Simulation summary

When the gas-phase ligand exchange Mo((CH3)3CN)2(N(CH3)2)2 + SiH2Cl2 → MoH((CH3)3CN)2(N(CH3)2) + SiHCl2N(CH3)2 is calculated with ωB97X-D3(BJ), the r(Mo–N) of the reacting bond in the first reactant is 1.96 Å, the Mayer bond order in reactant 1 of the Mo–N bond involved in the reaction is 0.81, the Hirshfeld atomic charge on molybdenum in reactant 1 is 0.76 e, the bond distance d(Si–H) (reactant 2, reacting bond) is 1.47 Å, the MBO of the reacting Si–H bond in reactant 2 is 0.94 and the Hirshfeld atomic charge q(Si) in the second reactant is 0.35 e.

When gold incorporated on the gallium sublattice (Au_Ga) in Ga3AlP4 in No. 215 (atomically ordered alloy) is calculated with r2SCAN, the QTAIM charge of the Au atom with the defect in the -1 charge state is -0.19 e and the QTAIM charge of the Au atom with the defect in the -2 charge state is -0.26 e.

When Pca2₁ ZrO2 with 6.25% Sn on the cation sites (epitaxially strained to the (001) plane of the polar phase at +2% biaxial strain, in its own lowest-energy orientation, single Zr30Sn2O64 SQS) is calculated with HSE06 on r²SCAN+rVV10 geometries (remark: not checked against measurements), the HOMO energy relative to the polar Pca2_1 film, anion-aligned is -0.02 eV and the conduction-band offset relative to the polar Pca21 film (anion-aligned) is 0.02 eV.

When the reaction SiH4(g) + H* → SiH3* + H2(g) (exchange with a surface group; the molecule's Si atom gives one of its own H atoms to the leaving group, and takes the surface's) at a surface Si atom on H-covered 3C-SiC(001)(2×1) (1.52 nm² simulation cell) is calculated with transition-state theory on HSE06-D3(BJ)//r²SCAN+rVV10 (remark: not checked against measurements), the lg(r/s⁻¹) per free surface site, gas → TS, 1 Torr, 1100 °C is -2.0, the lg(r/s⁻¹) per free surface site, gas → TS, 1 Torr, 1350 °C is -0.7 and the lg(r/s⁻¹) per free surface site, gas → TS, 1 Torr, 1600 °C is 0.3.

We ran r²SCAN on HSE06 geometries on interstitial Ta in zinc-blende GaAs in F-43m (charge +2, spin 3/2, about Td symmetry, nucleus: As with 4 Ga at 2.37 to 2.47 Å, 5.05 Å from the atom with the most spin, mean of 4 alike) and found that its CQ(⁷⁵As) is 58.0 MHz and its ∫(ρ↑ − ρ↓) dV over the atom's Voronoi cell is 0.003 electrons.

When silicon incorporated on the boron sublattice adjacent to an arsenic-on-boron antisite (Si_B–As_B) in zinc blende BAs (global-minimum configuration found for each charge state) is calculated with r2SCAN (remark: not checked against measurements), the lowest principal value of the force dipole tensor at defect charge q = 0 (positive when it dilates the crystal) is 19.2 eV, the second-largest principal component of the elastic dipole tensor for charge state 0 (positive if the defect expands the lattice) is 28.8 eV and the elastic dipole tensor, max. principal value (q = 0, > 0 for expansion) is 32.9 eV.

We ran RPBE-D3//r²SCAN+rVV10 on pyridine adsorbed on GaN(0001), with H on three in four of the top Ga atoms (not dissociated, surface concentration 0.95E14 cm-2) (remark: not checked against measurements; the slab has an unscreened polarization field; at best metastable, as a reacted form is lower in r2SCAN+rVV10; a bond of the surface opens) and found that its E_ads (negative for stable adsorption) is -1.39 eV.

We ran r²SCAN on r²SCAN+rVV10 geometries on an F atom (bonded to Ti; one of 4 alike) of intact adsorbed TiF4 on TMS-functionalized α-cristobalite SiO2(101) with 2.4 O-TMS and 2.4 OH per nm² (at a coverage of 0.61/nm²) (remark: one of several forms of this termination) and found that its F Bader charge (ground state) is -0.63 e, its net Bader charge of the core-ionized fluorine atom, core-hole charge included is 0.04 e, its increase in the adsorbate's Bader electron population with the core hole (an overestimate of the charge transfer) is 0.13 and its range of initial-state F 1s core-level shifts among like atoms (max − min) is 0.18 eV.

We ran HISS on Sn on Si's site next to Zn on Si's site in diamond cubic Si in Fd-3m (net spin 0 μB at charge 0 and 1 μB at charge -1) (remark: such values missed their lab check) and found that its FWHM at 0 K of the luminescence from electron capture by a centre of charge 0 is 0.13 eV and its PL band width W(0 K) for hole capture by the -1 state is 0.12 eV.

When H elimination from adsorbed SiH2I2 to adsorbed SiHI2 on Si-terminated RhSi(011) (MnP-type, lattice axes b < a < c) carrying 10.1 F/nm² (periodic surface cell of 1.58 square nanometres) is calculated with rev-vdW-DF2 (remark: this method missed its lab check on clean surfaces' barriers; the surface itself rearranges; the layer rearranges into a lower form than its reference; the layer has a lower arrangement that the search missed; the barrier may be too high, as the path starts above the reactants' lowest state; counts from the reactant's rearranged layer; the top may be too high, as its layer is in a higher form than the reactant's; may include a further rebuilding of the surface), the transition-state energy relative to the adsorbed reactant is 2.24 eV.

When a C atom (bonded to 3 H and N; one of 8 alike) of intact adsorbed Hf(NMe2)4 on bare TiSi2 (001) substrate (C54 phase) (at a coverage of 0.64/nm²) is calculated with PBEsol ΔSCF on r²SCAN+rVV10 geometries (remark: not checked against measurements; the thin slab distorts; the surface is metastable, as it has a lower form), the core-level C 1s binding-energy shift (relative to C bonded to 3 H and N in gaseous Hf(NMe2)4, a mean over 8 such atoms, after adding the adsorbate-free surface's work function) is -1.55 eV.

We ran optB86b-vdW on r²SCAN geometries on tin incorporated on the tantalum sublattice (Sn_Ta) in Ta2C in No. 164 (element-rich limits at μi = μi(pure element) or where a vacancy formation energy reaches zero, other compounds neglected) (remark: not checked against measurements) and found that its Sn impurity formation energy in the Ta-rich limit, referenced to bulk Sn is 3.31 eV and its Sn impurity formation energy in the C-rich limit, referenced to bulk Sn is 2.32 eV.

When Sn on Hf's site next to Ta on Hf's site in monoclinic HfO2 in P21/c (charge 0, spin 1/2, about C1 symmetry, nucleus: Ta with 7 O at 1.92 to 2.21 Å, part of the defect, 3.45 Å from the atom with the most spin) is calculated with r²SCAN on HSE06 geometries (remark: transition-metal guests' couplings missed their lab check; this charge is never the stable one; the orbital term is left out, and may be large; the isotropic part lacks core polarization; in a test radical the isotropic part was over 25% off the all-electron value), the ¹⁸¹Ta anisotropic hyperfine parameter b (A∥ = a + 2b) is 9.84 MHz.

When wurtzite ZnO with 4.17% Na on the cation sublattice compensated by V_O on 2.08% of O sites (zero stress, single Zn46Na2O47 SQS, homogeneous polarization switching via the nonpolar h-BN-like phase) is calculated with PBEsol (remark: not checked against measurements), the switching barrier Eb is 98.3 meV per formula unit, the end-point energy difference of the switching path (final minus initial) at fixed dopant arrangement is 0.8 meV per formula unit and the half of the polarisation reversal 2P_s along the c-axis is 81.4 μC/cm2.

We ran ωB97X-D3(BJ) on the reactant complex of the gas-phase reaction MoCp2 + Si(OH)2(OSiH3)2 → MoH(OSi(OH)(OSiH3)2)Cp2 (triplet; second reactant: a molecular model of a geminal silanol; surface modeled: silica) and found that its H–O separation for the bond that undergoes scission in the reaction is 0.97 Å, its Mayer bond order (MBO) of the H–O bond cleaved during the reaction is 0.88, its Mo–H separation for the bond created by the reaction is 2.67 Å, its Mayer bond order for the molybdenum–hydrogen bond established in the course of the reaction is 0.05, its Mo–O separation for the bond created by the reaction is 3.62 Å and its Mayer bond order for the molybdenum–oxygen bond established in the course of the reaction is 0.00.

We ran r2SCAN on (111) cleavage with Al replacing Co atoms at the fracture plane in CoSi2 in No. 225 (fluorite-type lattice, 2.05 Al atoms per nm² or 1 per 4 surface-cell primitives, neutral cell, interplanar cut at 1.53 Å spacing, both new surfaces terminated by Si, initial state with Al inside the crystal) and found that its partial charge on aluminum from Bader analysis is 1.79 e, its closest Al-Si contact is 2.478 Å and its out-of-plane expansion at the sheet is 0.13 Å.

We ran r2SCAN on an O atom (bonded to 2 In and 1 Ga; 3.93 Å from the defect) at interstitial H (charge -1; as H on metal; nearest metals In at 1.8 Å, Ga at 2.9 Å, Ga at 3.0 Å, Ga at 3.2 Å and Ga at 3.3 Å) in In-Ga-O in the amorphous phase (In:Ga at. ratio 1:1) (remark: such values missed their lab check; a learned potential made the glass; usually not the lowest form at this charge) and found that its ¹⁷O QCC (C_Q) is 2.69 MHz and its EFG tensor asymmetry is 0.55.

When interstitial hydrogen adjacent to gallium incorporated on the magnesium sublattice (H_i–Ga_Mg) in rock salt MgO (charge -1, spin 1/2, about C3v symmetry, nucleus: Mg with 6 O at 2.01 to 2.12 Å, 4.29 Å from the atom with the most spin, mean of 3 alike) is calculated with PBEsol on HSE06 geometries (remark: this charge is never the stable one; the isotropic part lacks core polarization), the isotropic HFCC of magnesium-25 is -9.34 MHz and the ²⁵Mg axial hyperfine parameter b (A∥ = a + 2b) is -0.36 MHz.

When Na on Sr's site next to interstitial H in tetragonal SrTiO3 in I4/mcm (charge 0, C1 but nearly Cs symmetry, local vibrational mode: the only one, mainly a stretch of O-H) is calculated with r2SCAN (remark: the perfect host has unstable modes in r2SCAN), the 1D anharmonic fundamental frequency along this mode is 3588 cm⁻¹, the first overtone ν02 (anharmonic) is 7014 cm⁻¹, the anharmonic v = 0 → 1 transition wavenumber on deuteration (H → D) is 2641 cm⁻¹, the anharmonic isotopic frequency ratio ν_H/νD is 1.359 and the percentage change in wavenumber from harmonic to anharmonic is -4.2 %.

When C bound to the Ni vacancy in NiSi in No. 62 is calculated with r2SCAN (remark: not checked against measurements), the log₁₀(N_vac/N_host) for a trapped C fraction of 0.5 at T = 100 °C is -25.5, the log₁₀(N_vac/N_host) for a trapped C fraction of 0.5 at T = 400 °C is -14.1 and the log₁₀(N_vac/N_host) for a trapped C fraction of 0.5 at T = 800 °C is -8.8.

We ran r2SCAN on interstitial helium (He_i) in Pt in No. 225 (other low-energy He position, CN = 6 (Pt), 1.97 Å to the nearest regular Pt lattice site) (remark: run without spin, though r2SCAN would give the crystal moments; rough, from a coarse k-mesh) and found that its defect relaxation volume is 9.4 Å^3.

We ran PBEsol ΔSCF on r²SCAN+rVV10 geometries on a C atom (in C2H6Al; bonded to 3 H and Al; C-Al 1.95 Å) of the adsorbed product of the step AlHMe2 → AlMe2* + H* on uncovered (0001) face of cobalt (at a coverage of 1.19/nm²) (remark: its lab check passed, but had no case like this; the product may have lower forms) and found that its C 1s binding energy (referenced to the Fermi level, calibrated to one measured line) is 283.26 eV.

When the conversion of adsorbed Ru(acac)3 into adsorbed Ru(CH3C(O)CHC(CH2)O)(acac)2 plus adsorbed H on Ru(0001) covered beforehand with 5.7 CO per nm² (1.59 nm² cell, acac: acetylacetonate) is calculated with harmonic transition-state theory on optB88-vdW//rev-vdW-DF2 (remark: the same calculation in rev-vdW-DF2 missed its lab check on clean surfaces' barriers; may be too fast, as any rise to the separated fragments isn't counted), the log10 of the forward rate coefficient in s⁻¹ at 200 °C is 10.5, the log10 of the forward rate coefficient in s⁻¹ at 300 °C is 10.9 and the log10 of the forward rate coefficient in s⁻¹ at 400 °C is 11.2.

When a Si atom (bonded to 4 Si at 2.35 to 2.37 Å; 2.4 Å from the defect's centre; 2.0 Å into the Si0.75Ge0.25 from the interface) at a Si vacancy (charge -1; spin moment 1 μB; 3.4 Å into the Si0.75Ge0.25 from the interface) in a stack of SiO2 on Si0.75Ge0.25(001) strained to Si is calculated with HSE06 ΔSCF (remark: atoms' shifts narrowly missed their lab check; one small model of the interface; the alloy is an ordered stand-in; the mean of any spin-split line; atoms move off their sites; a bond of the stack has broken; the defect has rebonded away from its first site; the frozen core made Si's shifts 12% too large in test molecules), the Si 2p BE shift (reference: mean line position inside defect-free Si0.75Ge0.25) is -0.66 eV.

When an O atom (bonded to 1 In and 3 Zn; 3.45 Å from the defect) at an O vacancy (charge +2; the missing O was bonded to 1 In and 2 Zn; nearest metals Zn at 2.0 Å, Zn at 2.1 Å, In at 2.2 Å, Zn at 3.4 Å and Zn at 3.6 Å) in In-Zn-O in the amorphous phase (In:Zn at. ratio 1:1) is calculated with LAK on r²SCAN geometries (remark: such values missed their lab check; a learned potential made the glass), the ¹⁷O QCC (C_Q) is 2.57 MHz.

We ran RPBE//r²SCAN+rVV10 on the reaction GeH3SiH3(g) + H* → SiH3* + GeH4(g) (exchange with a surface group; the two bonds swap partners) at a surface Ge atom on Ge(111) surface covered with adsorbed hydrogen (1.25 nm² simulation cell) (remark: not checked against measurements) and found that its transition-state energy relative to the adsorbed state is 2.18 eV, its apparent activation energy (TS relative to the separated reactants) is 2.34 eV, its reverse activation energy from the adsorbed products is 2.29 eV and its ΔE‡_overall, largest rise from any state to a subsequent one, desorption step included is 2.34 eV.

We ran LAK on r²SCAN geometries on a Zn atom (bonded to 4 O; to 5 O without the defect; 2.29 Å from the defect) at an O vacancy (charge +2; the missing O was bonded to 1 In, 1 Ga and 2 Zn; nearest metals In at 2.2 Å, Zn at 2.3 Å, Ga at 2.5 Å, Zn at 2.6 Å and In at 3.6 Å) in amorphous InGaZnO_x (In/Ga/Zn molar ratio 3/2/1) (remark: such values missed their lab check; a learned potential made the glass; includes a lasting rearrangement of the glass) and found that its C_Q(⁶⁷Zn) is 18.5 MHz.

When the reaction Rh(hfac)(CO)2(g) + 3 NH3(g) → Rh(s) + 3 HCN(g) + 4 CO(g) + 1/2 H2(g) + 6 HF(g) (hfac: hexafluoroacetylacetonate) is calculated with ωB97M(2) with measured sublimation enthalpies (remark: the same calculation in ωB97M-V missed its lab check), the ΔH(298 K) of reaction is 3.80 eV.

We ran LAK on r²SCAN geometries on a Ga atom (bonded to 4 O; 2.91 Å from the defect) at an O vacancy (charge 0; the missing O was bonded to 2 In and 1 Ga; nearest metals Ga at 1.4 Å, In at 2.1 Å, In at 2.5 Å, Ga at 2.9 Å and Ga at 3.3 Å) in In-Ga-O in the amorphous phase (In:Ga at. ratio 1:2) (remark: such values missed their lab check; a learned potential made the glass) and found that its ⁷¹Ga C_Q is -7.9 MHz.

We ran r²SCAN ΔSCF on r²SCAN+rVV10 geometries on an N atom (bonded to H, C and N, and to Ta of the surface) of intact adsorbed benzotriazole on clean (100) facet of the cubic polymorph of TaN (distorted structure) (at a coverage of 0.65/nm²) (remark: its lab check passed, but had no case like this; the thin slab distorts; the surface is metastable, as it has a lower form; the slab is probably too thin, so it may be 0.4 eV off) and found that its N 1s binding energy (referenced to the Fermi level, calibrated to one measured line) is 400.76 eV, its ΔEB(N 1s) relative to the substrate line is 2.34 eV, its initial-state component of the N 1s binding energy shift with respect to the substrate line is 1.25 eV and its final-state relaxation term in BE(N 1s) − BE(substrate N 1s) is 1.09 eV.

When an O atom (bonded to 2 Ga and 2 Zn; 2.20 Å from the defect) at an O vacancy with one H 3.4 Å away (charge +1; as H on metal; the missing O was bonded to 2 Ga and 1 Zn; the metals nearest to the vacant site are Ga at 1.7 Å, Ga at 2.0 Å, Zn at 2.1 Å, Ga at 3.3 Å and Zn at 3.4 Å) in Ga-Zn-O in the amorphous phase (Ga:Zn at. ratio 2:1) is calculated with HSE06 on r²SCAN geometries (remark: such values missed their lab check; a learned potential made the glass), the ¹⁷O QCC (C_Q) is 2.67 MHz.

We ran PBEsol ΔSCF on r²SCAN+rVV10 geometries on a surface Ir atom (bonded to 9 Ir, and to C of the adsorbate; 1.2 Å below the adsorbate-free surface's top heavy atom; one of 2 alike) beside intact adsorbed C2H2 on Ir(111)-(2×2) with 0.25 ML of O in fcc sites (at a coverage of 0.98/nm²) (remark: a bond of the surface opens) and found that its Ir 4f7/2 binding energy (referenced to the Fermi level, calibrated to one measured line) is 60.44 eV and its ΔEB(Ir 4f7/2) relative to the substrate line is -0.37 eV.